Computed values

Within vdW-DF3-opt1, ScPS4 (P-1) is found to have an average volume per atom of 21.3 Å³ per atom. Within r2SCAN, Ag₂CuAsSe₄ (I4̄, #82) is found to have an average volume per atom of 24.3 Å³ per atom. Within HSE06+D3(BJ), Na₂ThBr₅Cl (Cm, #8) is found to have an average volume per atom of 30.9 Å³ per atom. Within CHGNet 0.3.0 (machine-learned potential), AlBN2 (R3m) (-0.8% uniaxial strain along [0001]) is found to have an average volume per atom of 8.1 Å³ per atom.